When CrHfN in P4/nmm is calculated with r²SCAN, the log moment slope with log volume is 2.87 and the hydrostatic bulk modulus is 199 GPa.
We ran r2SCAN+rVV10 on Ti2VS6 in P-1 and found that its log moment slope with log volume is 0.13 and its hydrostatic bulk modulus is 32.7 GPa.
When NbFe2B2 in I4/mmm is calculated with r²SCAN, the log moment slope with log volume is 1.56 and the hydrostatic bulk modulus is 240 GPa.
We ran r²SCAN on Hf3CoRh2 in P4/mmm and found that its log moment slope with log volume is 1.13 and its hydrostatic bulk modulus is 176 GPa.
We ran r²SCAN on V2CrB6 in P6/mmm and found that its log moment slope with log volume is 2.38 and its hydrostatic bulk modulus is 267 GPa.
When Sc2NbCo5B2 in P4/mbm is calculated with r²SCAN, the log moment slope with log volume is 2.27 and the hydrostatic bulk modulus is 196 GPa.
When ZrCoPdIn in F-43m is calculated with r²SCAN, the log moment slope with log volume is 0.63 and the hydrostatic bulk modulus is 144 GPa.
We ran r²SCAN on Ba3Sr2In3 in Immm and found that its log moment slope with log volume is 0.48 and its hydrostatic bulk modulus is 18.6 GPa.
When Hf2ZrCo2Pd2As4 in Pm is calculated with r²SCAN, the log moment slope with log volume is 2.77 and the hydrostatic bulk modulus is 141 GPa.
We ran r²SCAN on Ti3Pd2Al3 in Immm and found that its log moment slope with log volume is 3.23 and its hydrostatic bulk modulus is 131 GPa.
When MoMnPd4 in P4/mmm is calculated with r²SCAN, the log moment slope with log volume is 0.43 and the hydrostatic bulk modulus is 184 GPa.
When MgMnZn6 in Pmm2 is calculated with r²SCAN, the log moment slope with log volume is 0.45 and the hydrostatic bulk modulus is 76.4 GPa.